1T'-TaTe2, antimony-on-tellurium substitution (Sb_Te) (site 3 of 3), 1 in 18 by HSE06+D3(BJ) -> substitution energy 0.90 eV
alpha-V2O5 (Pmmn), hydrogen-on-oxygen substitution (H_O) (1-fold site), 1 in 20 by vdW-DF (remark: doubtful: it includes the strain energy of another functional's geometry) -> substitution energy 3.31 eV
rhombohedral Nb2V3Fe (R-3m), manganese-on-iron substitution (Mn_Fe), 1 in 4 by revTPSS (remark: doubtful: it includes the strain energy of another functional's geometry) -> substitution energy -0.22 eV
PdPtSb2 (P-3m1), Si substituting for Sb, 1 in 18 by GGA-PBEsol -> substitution energy -0.39 eV
cubic V15Ru (Pm-3m), iron-on-vanadium substitution (Fe_V) (site 4 of 4), 1 in 30 by OFR2 (remark: doubtful: it includes the strain energy of another functional's geometry) -> substitution energy -0.44 eV
rhombohedral Sb2Se2Te (R-3m), tantalum-on-antimony substitution (Ta_Sb), 1 in 14 by SevenNet-0 (machine-learned potential) (remark: doubtful: it includes the strain energy of another functional's geometry) -> substitution energy -1.12 eV
monoclinic AsS2 (P21), gallium-on-sulfur substitution (Ga_S) (site 3 of 8), 1 in 16 by HSE06 (remark: doubtful: it includes the strain energy of another functional's geometry) -> substitution energy 0.60 eV
monoclinic YPt2Pd3 (C2/m), zinc-on-platinum substitution (Zn_Pt) (next to 6 Pd and 6 Pt), 1 in 12 by r2SCAN+SOC (remark: doubtful: it includes the strain energy of another functional's geometry) -> substitution energy -0.41 eV
ScTa2Al4 (I4/mmm), Hf substituting for Ta, 1 in 8 by GGA-PBEsol -> substitution energy 0.10 eV
tetragonal Ti2C (I41/amd), gallium-on-titanium substitution (Ga_Ti), 1 in 16 by AM05 (remark: doubtful: it includes the strain energy of another functional's geometry) -> substitution energy 2.07 eV
A15 V3Pt, tin-on-platinum substitution (Sn_Pt), 1 in 8 by HSE06 -> substitution energy 1.51 eV
tetragonal CaYPd5Ge2 (P4/mmm), arsenic-on-germanium substitution (As_Ge), 1 in 8 by r²SCAN -> substitution energy -0.31 eV
tetragonal ScNbPd6 (P4/mmm), gold-on-palladium substitution (Au_Pd) (next to 4 Nb and 8 Pd), 1 in 24 by N12 -> substitution energy 0.83 eV
hexagonal LaNi3Cu2 (P6/mmm), manganese-on-copper substitution (Mn_Cu), 1 in 12 by PET-OMat-S (machine-learned potential) -> substitution energy 0.28 eV
Sr3B2O6 (R-3c), Si substituting for B, 1 in 8 by r2SCAN+D3(BJ)-ATM -> substitution energy 2.10 eV
tetragonal Hf2Zr2NbN5 (I4mm), carbon-on-nitrogen substitution (C_N) (next to 4 Hf and 2 Zr), 1 in 25 by r²SCAN (remark: doubtful: two programs disagree under PBEsol) -> substitution energy 1.29 eV
cubic Y3Ni6Al2 (Im-3m), zirconium-on-yttrium substitution (Zr_Y), 1 in 12 by r²SCAN -> substitution energy 0.00 eV
trigonal HfPdGe (P31m), antimony-on-germanium substitution (Sb_Ge) (next to 6 Hf and 3 Pd), 1 in 9 by GGA-PBEsol -> substitution energy 0.81 eV
trigonal Rh2Pt7 (P-31m), nickel-on-platinum substitution (Ni_Pt) (next to 6 Pt and 6 Rh), 1 in 21 by TM (remark: doubtful: it includes the strain energy of another functional's geometry) -> substitution energy 0.18 eV
monoclinic Mo3Al8 (C2/m), gold-on-aluminum substitution (Au_Al) (site 4 of 4), 1 in 24 by r2SCAN+SOC -> substitution energy 1.61 eV
monoclinic In2Ga2NSb3 (C2), sulfur-on-nitrogen substitution (S_N), 1 in 4 by HSE06 (remark: doubtful: it includes the strain energy of another functional's geometry) -> substitution energy -1.36 eV
tetragonal MnNi6Zn (P4/mmm), indium-on-zinc substitution (In_Zn), 1 in 4 by SOGGA (remark: doubtful: it includes the strain energy of another functional's geometry) -> substitution energy 0.38 eV
monoclinic CdHg6Te7 (Cm), iodine-on-tellurium substitution (I_Te) (site 2 of 7), 1 in 21 by r²SCAN (remark: doubtful) -> substitution energy -0.04 eV
Sc2In3AlN6 (P2/m), O substituting for N (next to 2 Al, 3 In and 1 Sc), 1 in 12 by WC (remark: doubtful: it includes the strain energy of another functional's geometry) -> substitution energy -1.97 eV